Simulation summary

GGA-PBE predicts that the (100) surface of Ga₂NiLa [Cmmm] (10.7 Å film) has a work function of 3.8 eV.
GGA-PBEsol predicts that PbHg₃S₄ [Pm-3m] (remark: doubtful: the cell and its end members may not have kept one structure) has an energy of mixing from PbS and HgS in the Fm-3m structure of 16.77 meV/atom.
r²SCAN predicts that the (11-20) surface of WSiC2 [P3m1] (7.7 Å film) has a work function of 4.6 eV.
r2SCAN+D3(BJ) gives a neutral missing H atom (VH) (site 1 of 3) in H₅As₃O₁₀ [P-1] (36-atom cell, from the pure elements) a formation energy of 3.2 eV.